When B on Al's site in YAl3N4 [Cm] (an ordered alloy, on the 2a site with 4 N neighbours at a mean 1.92 Å) is calculated with r2SCAN (remark: this charge state isn't settled), the nearest-neighbour distance dNN of B (neighbour: N), charge +3 is 1.47 Å, the B dopant offset from the lattice site at q = +3 is 0.33 Å, the nearest-neighbour distance dNN of B (neighbour: N), charge +1 is 1.46 Å and the B dopant offset from the lattice site at q = +1 is 0.74 Å.
We ran rev-vdW-DF2 on an overlayer of CN on the Si-terminated hexagonal MoSi2(10-11) surface (supercell area of 1.07 nm²) (remark: not checked against measurements; the surface itself rearranges; may be far too high, as forms that rebuild the surface were set aside) and found that its E_f/adsorbate (mean) at 14.1 per nm², gas references CH4, NH3 and H2 is 2.74 eV.
We ran HSE06-D3(BJ)//r²SCAN+rVV10 on the reaction Hf(Me2amd)2* + F* + H(Me2amd)(g) → Hf(Me2amd)3* + HF(g) (Me2amd = N,N'-dimethylacetamidinate) at a top Hf atom (originally bonded to already come out onto the surface, 6.3 Å from its site, and has 6 F) on fluorinated monoclinic HfO2(-111) surface at a F coverage of 18.3 nm⁻² (with surface reconstruction, 1.31 nm² surface cell) (remark: not checked against measurements; includes a rearrangement of the surface; the surface has many rebuilt forms, and lower ones may exist; the surface is metastable, as it has a lower form) and found that its reaction energy ΔE for taking up the ligand is 0.51 eV.
We ran r²SCAN on r²SCAN+rVV10 geometries on a Mo atom (in C12H31MoN4; bonded to 4 N, and to O of the surface) of the adsorbed product of the step O-H* + Mo(NtBu)2(NMe2)2 → O-Mo(NtBu)(NHtBu)(NMe2)2* on (101) surface of α-cristobalite SiO2 with a single-silanol density of 4.9 nm⁻² (surface coverage 0.61 nm⁻²) (remark: the product may have lower forms) and found that its Bader atomic charge q(Mo) in the electronic ground state is 2.37 e, its final-state partial charge on Mo from Bader analysis, including the charge of the core hole is 2.00 e and its number of electrons gained by the adsorbate on core-hole formation from Bader analysis, which overestimates the charge transfer is 0.18.
We ran LC-ωPBE-D3(BJ)/SMD//B3LYP-D4 with no outer waters and a literature proton hydration energy on [Si(C4H4O6)(OH)3]⁻ = [Si(C4H3O6)(OH)3]²⁻ + H⁺ (aqueous) (ligand, in any protonation state: L-tartrate) (remark: the same calculation in ωB97M-V/SMD missed its lab check; the method's mean absolute error on like measurements is 4.1 log units) and found that its pKa value at 25 °C is 5.4.
When the gas-phase dissociation IrCp(CO)(N2) → IrCp(CO) + N2 is calculated with PBE0-D3(BJ)//ωB97X-D3(BJ) (remark: not checked against measurements; a ground state's spin is unsure), the 0 K bond dissociation energy is 1.50 eV.
When the aqueous cleavage of the Si-N bond of Si(OH)3-NHCH3 (a cluster model of SiCN) by OH⁻ (3 further explicit waters, etchant at 1 mol/L, associative path) is calculated with r²SCAN-D4/SMD//B3LYP-D4 (remark: this method missed its lab check), the ΔG(TS4) vs. separated reactants (Si–N cleavage, 25 °C) is -15.2 kJ/mol and the Gibbs free energy of the product complex relative to the separated reactants at 25 °C is -66.3 kJ/mol.
We ran HSE06 on r²SCAN geometries on an In atom (bonded to 6 O; 2.60 Å from the defect) at interstitial H (charge -1; as a hydroxyl; nearest metals In at 2.5 Å, In at 2.6 Å, In at 2.6 Å, In at 2.7 Å and Zn at 3.4 Å) in amorphous indium gallium zinc oxide with an atomic ratio of In:Ga:Zn = 5:1:3 (remark: such values missed their lab check, which had only other elements; a learned potential made the glass; it may ionize in a larger cell; metals trap two of the electrons, and in HSE06 such forms are almost never as stable as charge +1; includes a lasting rearrangement of the glass) and found that its QCC C_Q for In-115 is -180 MHz.
When CH3C(C)CH(a) → CH3CCH(a) + C(a), CoAl(110), Al/Co termination is calculated with rev-vdW-DF2 (remark: not checked against measurements), the ΔE_rxn (species adsorbed separately) is -0.51 eV.
When a surface O atom (bonded to H and 2 Al; donating an H bond to Br; 2.4 Å below the adsorbate-free surface's top heavy atom) beside reacted HBr (split into Br (with no bond to the surface) and H (on O)) on a-Al2O3 with OH coverage of 7.2 nm⁻² (surface coverage 0.90 nm⁻²) is calculated with HSE06 ΔSCF on r²SCAN+rVV10 geometries (remark: its lab check passed, but had no case like this; one small patch, and a learned potential made the glass; the surface is metastable, as it has a lower form; other products may be lower), the oxygen 1s ionisation energy referred to the adsorbate-free surface's vacuum level after calibration against a single measured line is 538.04 eV and the oxygen 1s core-electron binding energy shift (ΔCEBE) from the same level in the substrate is 2.05 eV.
We ran DD-r²SCAN + one-dimensional multiphonon theory with HSE06 coupling on the point defect Ru_Al in Al1 N1 (spin state with total moment 1 μB for defect charge +2 and 0 μB for defect charge +1) (remark: from an extrapolated curve; other routes probably dominate; such values missed their lab check badly, and real capture can be far faster) and found that its direct multiphonon-emission cross section for valence-band hole capture at room temperature, q = +1 is 2.7e-23 cm².
We ran LAK on r²SCAN geometries on Si (Fd-3m) with Sn on 3.12% of the Si sites (1.5×10²¹ cm⁻³) (periodic array of neutral dopants, at the undoped r2SCAN lattice, no spin-orbit coupling) (remark: not checked against measurements) and found that its valence-band shift ΔEv relative to the undoped crystal, aligned at the host cores is 0.078 eV, its VBM spectral weight is 95 %, its Sn contribution to the valence band maximum is 8.7 %, its ΔE_CBM (doped minus undoped, host cores aligned) is 0.003 eV, its conduction-band-edge spectral weight after doping is 98 % and its projection of the CBM state onto Sn is 4.8 %.
We ran r²SCAN with semicore states on a Zn atom (bonded to 4 O at 1.89 to 2.22 Å) in amorphous InGaZnO4 with a low mass density of 5.24 g cm⁻³ (quenched structure 3, no defects) (remark: such values missed their lab check; a learned potential made the glass) and found that its ⁶⁷Zn quadrupole coupling C_Q (eQV_zz/h) is 37.3 MHz.
We ran r²SCAN molecular dynamics on a recoiling N atom in Si3N4 (β-Si3N4 structure, on a threefold axis, bonded to 3 Si, 182-atom cell at 0 K, kicked along [0.03 -0.27 0.24 1], 41° from pointing at a bonded neighbour, on a line that passes 0.9 Å from the N atom 2.7 Å ahead, one trajectory after a recoil of 17.2 eV) and found that its PE at 27.54 fs, referenced to the perfect lattice is 11.59 eV, its PE at 38.78 fs, referenced to the perfect lattice is 14.23 eV, its PE at 59.83 fs, referenced to the perfect lattice is 13.98 eV, its PE at 87.72 fs, referenced to the perfect lattice is 13.72 eV, its PE at 129.83 fs, referenced to the perfect lattice is 12.51 eV and its PE at 195.26 fs, referenced to the perfect lattice is 11.72 eV.
We ran HSE06-D3(BJ)//r²SCAN+rVV10 on the reaction Sn* + F* + H(Me2amd)(g) → Sn(Me2amd)* + HF(g) (Me2amd = N,N'-dimethylacetamidinate) at a top Sn atom (originally bonded to 6 F) on (001) facet of SnF4 (1.65 nm² supercell) (remark: not checked against measurements) and found that its reaction energy ΔE for taking up the ligand is -0.80 eV.
We ran r²SCAN with a full core hole on an O atom (neighbours In at 2.06 Å (which has 5 O), In at 2.08 Å (6 O), In at 2.18 Å (5 O)) in amorphous indium gallium zinc oxide with an atomic ratio of In:Ga:Zn = 10:1:1 (sample 3, generated by quenching, no defect introduced, smeared by 1 eV, energy axis anchored to the peak position measured for ZnO) (remark: such values missed their lab check; a learned potential made the glass) and found that its photon energy at which the O K-edge absorption cross section first reaches 0.25 Mb is 531.19 eV, its center of mass of the O K-edge XAS spectrum between 528 and 548 eV is 538.24 eV, its position of the 1st of 4 absorption peaks at the O K edge is 533.0 eV, its position of the 2nd of 4 oxygen K-edge absorption peaks is 535.9 eV, its energy of the 3rd of 4 peaks in the O K-edge XAS spectrum is 542.3 eV and its O K-edge NEXAFS peak position (4th of 4) is 544.6 eV.